Calculated properties

gas-phase dissociative ionization e⁻ + AlBr3(NCMe) → AlBr2(NCMe) + Br⁺ + 2 e⁻, NCMe: acetonitrile; B2GP-PLYP-D3(BJ)//ωB97X-D3(BJ) (remark: not checked against measurements); reaction threshold energy from thermochemistry at 0 K: 16.20 eV
F⁻ + NbF$_4$(PH$_3$)⁺ ion-pair channel of gas-phase NbF$_5$(PH$_3$) under electron impact; PBE0-D3(BJ)//ωB97X-D3(BJ) (remark: not checked against measurements); reaction threshold energy from thermochemistry at 0 K: 9.24 eV
the gas-phase dissociative ionization e⁻ + c-C4H7F → C4H6F (SMILES F[C]1CCC1) + H⁺ + 2 e⁻, parent molecule: fluorocyclobutane; B2GP-PLYP-D3(BJ)//ωB97X-D3(BJ) (remark: this method's mean absolute error is over its lab check's limit); reaction threshold energy from thermochemistry at 0 K: 17.71 eV
gas-phase ion-pair formation e⁻ + InMe2(OH) → InMe2⁺ + OH⁻ + e⁻; ωB97M-V//ωB97X-D3(BJ) (remark: not checked against measurements); reaction threshold energy from thermochemistry at 0 K: 8.10 eV